wolframite-type GaTaO₄
functional: r2SCAN+D3(BJ)
remark: doubtful: it includes the strain energy of another functional's geometry
formation enthalpy: -2.72 eV/atom

LaAgOS (space group Cmme)
functional: TPSS
remark: doubtful: it includes the strain energy of another functional's geometry
formation enthalpy: -2.02 eV/atom

YAg₂Si₂ (space group I4/mmm)
functional: r²SCAN
formation enthalpy: -0.43 eV/atom

ZrRhPdAu (space group Pmmm)
functional: HSE06
formation enthalpy: -0.86 eV/atom

ordered In₀.₂Ga₀.₈As₀.₄Sb₀.₆ (space group R3m)
functional: GGA-PBEsol
formation enthalpy: -0.16 eV/atom

Ag₃HF₂ (space group P3̄m1)
functional: GGA-PBEsol
formation enthalpy: -0.57 eV/atom

CsPdH₃ (space group P6₃/mmc)
functional: r²SCAN
formation enthalpy: -0.24 eV/atom

ordered HgAs₁.₂₅P₀.₇₅ (space group P1)
functional: PET-OMat-S (machine-learned potential)
formation enthalpy: 0.10 eV/atom

La₃AsPSe (space group C2/c)
functional: HSE06
formation enthalpy: -2.01 eV/atom

RuWCN (space group Pmn2₁)
functional: HSE06
remark: doubtful: it includes the strain energy of another functional's geometry
formation enthalpy: 0.13 eV/atom

ordered In₀.₂₅Ga₀.₇₅Te₀.₅S₀.₅ (space group P3m1)
functional: r2SCAN+D3(BJ)
formation enthalpy: -0.51 eV/atom

Ag₃Cu (space group I4/mmm)
functional: r2SCAN+rVV10
formation enthalpy: 0.09 eV/atom

ordered Zn₀.₅Hg₀.₅Se₀.₇₅Te₀.₂₅ (space group P3m1)
functional: r2SCAN+rVV10
formation enthalpy: -0.44 eV/atom

Sc2SeTe (space group R-3m)
functional: RPA@r2SCAN
formation enthalpy: -1.51 eV/atom

CdAl₄N₄Te (space group R3m)
functional: mBEEF
formation enthalpy: -1.15 eV/atom

YZrCu₂Ga₂ (space group P6̄m2)
functional: r²SCAN
formation enthalpy: -0.55 eV/atom

BaMgAsBr (space group P4/nmm)
functional: vdW-DF2
formation enthalpy: -1.55 eV/atom

Sr₂SBr₂ (space group R3̄m)
functional: rVV10
formation enthalpy: -2.37 eV/atom

CdP₂ (space group P3̄m1)
functional: HSE06
remark: doubtful: it includes the strain energy of another functional's geometry
formation enthalpy: 0.10 eV/atom

ordered In₀.₅Ga₀.₅As₀.₂₅Sb₀.₇₅ (space group P4̄m2)
functional: HSE06
formation enthalpy: -0.26 eV/atom

Cs₄CuAu₂Ag (space group Pmm2)
functional: rev-vdW-DF2
remark: doubtful: it includes the strain energy of another functional's geometry
formation enthalpy: -0.10 eV/atom

VAl (space group Cmmm)
functional: RPA@r2SCAN
formation enthalpy: -0.25 eV/atom

Pt3Ni2Cd (space group P4/mmm)
functional: PET-OMat-S (machine-learned potential)
formation enthalpy: -0.13 eV/atom

V2NiSi2 (space group P4/mbm)
functional: r²SCAN
formation enthalpy: -0.46 eV/atom

KIrSe₂ (space group R3̄m)
functional: r²SCAN
formation enthalpy: -0.77 eV/atom

LaRu₂BGe₂ (space group P4/mmm)
functional: AM05
formation enthalpy: -0.59 eV/atom

Au₃Si (space group I4/mcm)
functional: MS-PBEl
remark: doubtful: it includes the strain energy of another functional's geometry
formation enthalpy: 0.11 eV/atom

Hf2Co (space group I4/mcm)
functional: r²SCAN
formation enthalpy: -0.21 eV/atom

TaGaSCl₄ (space group C2)
functional: r2SCAN+rVV10
formation enthalpy: -1.28 eV/atom

WNb₂C₃ (space group Amm2)
functional: HSE06
remark: doubtful: it includes the strain energy of another functional's geometry
formation enthalpy: -0.19 eV/atom

Cr₃ReFe₂Al₂ (space group Fmmm)
functional: SevenNet-0 (machine-learned potential)
formation enthalpy: -0.21 eV/atom

Sc3RuGa2Al3 (space group P-62m)
functional: SCAN
formation enthalpy: -0.76 eV/atom